Na3B2Ta2NbO12 (Amm2) | SevenNet-l3i5 (machine-learned potential) (remark: without LO-TO splitting) | top optical phonon 1339 cm-1